{"formula": "wurtzite Al0.67Sc0.33N alloyed with Ca and Si at 8.33% and 8.33% of the cation sites, respectively", "case": "stress-free, one quasi-random Al24Sc16Si4Ca4N48 cell", "xc": "PBEsol", "remark": "the same calculation in r2SCAN+rVV10 missed its lab check", "thickness-extensional coupling factor squared, k_t² [%]": 26.7}
{"formula": "a-InGaZnO4 (cooling rate 270 K/ps)", "case": "O atom (neighbours Ga at 1.87 Å (which has 3 O), Zn at 2.04 Å (4 O), In at 2.18 Å (5 O), In at 2.29 Å (6 O); 3.25 Å from the defect) at an O vacancy (charge 0; the missing O was bonded to 1 In and 2 Ga; nearest metals Ga at 1.7 Å, In at 2.0 Å, Ga at 2.1 Å, Ga at 3.0 Å and Zn at 3.3 Å)", "xc": "LAK with a full core hole on r2SCAN geometries", "remark": "such values missed their lab check; a learned potential made the glass", "chemical shift of the O K absorption edge onset vs. the same atom with the defect absent [eV]": -0.57, "O K-edge NEXAFS centroid shift referenced to the same atom without the defect [eV]": 0.27}
{"formula": "anatase TiO2 co-doped with 2 In on Ti and 2 Cl on O sites per 8 formula units", "case": "lowest arrangement found, stress-free, space group Cm, the ideal anatase cell's axes a ≤ b", "xc": "PBEsol", "remark": "not checked against measurements; the anatase cell is probably only metastable", "a-axis lattice constant [Å]": 3.701, "unit cell parameter b [Å]": 4.899, "unit-cell dimension c [Å]": 9.397, "V_cell/Z [Å3]": 42.56, "largest cell-angle deviation Δθ_max from 90° [deg]": 1.9}
{"formula": "gas-phase reaction Ru(iPrCp)2 → Ru(iPrCp) + iPrCp", "xc": "a collision-limit estimate on ωB97M(2)//PBE0-D3(BJ)", "remark": "not checked against measurements; far from the other functionals", "log10 k∞ (s⁻¹), upper bound, 200 °C": -47.0, "log10 k∞ (s⁻¹), upper bound, 300 °C": -34.8, "log10 k∞ (s⁻¹), upper bound, 400 °C": -26.2}
{"formula": "gaseous TaMe3", "xc": "ωB97M-V//PBE0-D3(BJ)", "remark": "spin-contaminated; a ground state's spin is unsure", "multiplicity (2S + 1) of the ground state": 1}
{"formula": "(101) surface of α-cristobalite SiO2 with 4.9 single Si-OH groups per nm²", "case": "reaction O-H* + MoCl5 → O-MoCl4* + HCl, 1.63 nm² cell, gas at 10 Pa", "xc": "transition-state theory on optB88-vdW//r2SCAN+rVV10", "remark": "r2SCAN+rVV10 missed its lab check on sticking probabilities; a higher saddle may lie on the way; includes a surface proton's move", "log10 of the net turnover frequency in s⁻¹ at 150 °C, neglecting competing reactions": 4.2, "log10 of the net turnover frequency in s⁻¹ at 250 °C, neglecting competing reactions": 4.1, "log10 of the net turnover frequency in s⁻¹ at 350 °C, neglecting competing reactions": 4.1, "log10 of the net turnover frequency in s⁻¹ at 450 °C, neglecting competing reactions": 4.1}
{"formula": "[Ni(C5H7O2)(OH)(H2O)3](aq)", "case": "octahedral, triplet, ligand bound by 2 carbonyl O; ligand, in any protonation state: acetylacetonate", "xc": "ωB97M-V/SMD//B3LYP-D4 with 12 explicit outer waters", "total charge on the outer waters from IAO population analysis [e]": -0.16}
{"formula": "wurtzite Al0.75Sc0.25N alloyed with Mg and Zr at 8.33% and 8.33% of the cation sites, respectively", "case": "stress-free, one quasi-random Al28Sc12Zr4Mg4N48 cell", "xc": "LDA", "remark": "not checked against measurements", "a-axis lattice constant [Å]": 3.289, "cell length c [Å]": 4.900}
{"formula": "Bi on S's site in free-standing monolayer 1T-SnS2", "xc": "rev-vdW-DF2", "remark": "such values missed their lab check", "(0/+) CTL above the VBM [eV]": 1.26, "(0/+) CTL below the CBM [eV]": 0.23, "Fermi-level position of the +1/0 charge-state transition, with the vacuum level as zero [eV]": -5.69, "(-/0) CTL above the VBM [eV]": 1.14, "(-/0) CTL below the CBM [eV]": 0.34, "Fermi-level position of the 0/-1 charge-state transition, with the vacuum level as zero [eV]": -5.80}
{"formula": "α-aluminum(III) oxide", "case": "Zr-on-Al substitution, charge 0, spin 1/2, about C1 symmetry, nucleus: O with 3 Al at 1.80 to 1.95 Å and 1 Zr at 2.07 Å, 2.07 Å from the atom with the most spin", "xc": "r2SCAN on HSE06 geometries", "oxygen-17 quadrupole coupling constant (QCC) [MHz]": 2.29, "integrated spin magnetization in the atom's Voronoi volume [electrons]": 0.069}
{"formula": "amorphous organosilicate dielectric (SiCOH) with a CH2 bridge fraction of 0.25 (model composition Si32C16O48H32)", "case": "one CO molecule, at one cell's lowest site, centred 2.76 Å from the nearest atom of the undisturbed glass, closest contact O to H 2.49 Å", "xc": "PBE0-D3(BJ) on r2SCAN+rVV10 geometries", "remark": "not checked against measurements; the glass is a bond-switching model", "gas insertion energy E_ins (w.r.t. the free gas, negative for binding) [eV]": -0.32}
{"formula": "a free-standing (111) film of 5 cation layers cut from monoclinic (P21/c) ZrO2", "case": "with 6 H2O taken up on each face per 49 Å² cell", "xc": "LDA on r2SCAN+rVV10 geometries", "remark": "not checked against measurements", "energy measured from the monoclinic (P21/c) bulk and a reservoir of free H2O at 0 K [meV per cation]": -385.8}